Calculated properties

crystal; symmetry; method; result
MgBeSi2P4; I-4; DFT (r2SCAN); phonon thermal conductivity κ_ph in the direction where it is highest, from the Boltzmann equation with r2SCAN at 300 K 37.09 W/m-K
trigonal TlTaTeO6; #149; Boltzmann equation in the hybrid HSE06; "proportion of lattice thermal conductivity due to interband phonon tunnelling at 300 K (Boltzmann transport, HSE06) 5.78 %; highest-to-lowest directional ratio of lattice thermal conductivity κ_l at 300 K obtained by solving the BTE with HSE06 9.37; phonon thermal conductivity κ_ph in the direction where it is lowest, from the Boltzmann equation with HSE06 at 300 K 0.38 W/m-K; mode-averaged phonon linewidth normalized by frequency at 300 K with the HSE06 hybrid functional 3.1 %; average lattice thermal conductivity at 300 K (HSE06) 2.49 W/m-K"